First-principles data

Within PBEsol, orthorhombic cesium dihydrogen arsenate (remark: doubtful) is found to have a harmonic mean of the directional hole effective masses of 5.603 m₀.

Neutral B_i in LaAg5 (F-43m, cubic) (24 atoms/cell) was studied in OFR2, where its near-Fermi-level density of states (DOS, window half-width ≈ 0.4 eV) equals 0.471 states/eV per atom.

Within r2SCAN, Ni substituting for Si (next to 3 Ru, 4 Sc and 2 Ti) in Sc2TiRu3Si3 (Cm) (1 in 9) (remark: doubtful: the average over energy may be far from the value at the Fermi level itself, and can even change the other way) is found to have a near-Fermi-level density of states (DOS, window half-width ≈ 0.4 eV) of 0.322 states/eV per atom.

Within HSE06, Hg_Zn in Cs4CdZnPb2 (C2/m, monoclinic) (1 of 4 replaced) is found to have a calculated largest gap near EF of 0.679 eV and a calculated occupied-unoccupied gap of 0.679 eV.

Within r²SCAN+D3(BJ), the (11-20) surface plane of Mg2Cd2S3Te (P3m1, trigonal) (10.5 Å thin film) is found to have an E_surf of 0.5 J m-2.

MgYSn2 (P4/mmm, tetragonal) was studied in r2SCAN, where its cell parameter a equals 4.755 Å and its length of lattice vector c equals 4.363 Å.

A neutral As vacancy (site 1 of 4) in Ga3Al2PAs4 (P1) (30-atom cell, from the pure elements) was studied in PET-OMat-S+D3(BJ) (machine-learned potential), where its E_f equals 3.5 eV.

Within HSE06, the (100) surface plane of Ni5Sn (Cmmm, orthorhombic) (5.5 Å thin film) is found to have a near-Fermi-level density of states (DOS, window half-width ≈ 0.2 eV) of 0.187 states/eV per atom, a spin polarization near the Fermi level of 33.05 % and a maximum atom-resolved spin moment of 0.896 Bohr magnetons.